| Formula | Case | Theory | Remark | Rice-Wang change in the work of separation per solute atom (negative if embrittling) (solute left where the cleavage finds it) [eV] |
|---|---|---|---|---|
| Ti at the Σ7(111) twist GB in fcc Cu | 1.16 nm² per solute atom | GGA-PBEsol | only its sign in r2SCAN was checked against measurements | 0.43 |